Simulation summary

hexagonal CMo [P-6m2, No. 187], germanium diffusing by the vacancy mechanism, substitutional on the Mo site, paired with a Mo vacancy, chemical potentials limited by the elemental phases or spontaneous vacancy formation, competing compounds neglected by optB86b-vdW on r2SCAN geometries (remark: the same calculation in r2SCAN missed its lab check; diffusion in real samples may be far faster) → activation energy of diffusion with equilibrium vacancies, Mo-rich 8.35 eV, activation energy of diffusion with equilibrium vacancies, C-rich 7.90 eV
cubic RuTi [Pm-3m, No. 221], lithium diffusing by the vacancy mechanism, substitutional on the Ti site, paired with a Ti vacancy, chemical potentials limited by the elemental phases or spontaneous vacancy formation, competing compounds neglected by RPBE on r2SCAN geometries (remark: the same calculation in r2SCAN missed its lab check; may not be converged with the cell's size; an upper bound; diffusion in real samples may be far faster) → activation energy of diffusion with equilibrium vacancies, Ru-rich 4.77 eV, activation energy of diffusion with equilibrium vacancies, Ti-rich 6.25 eV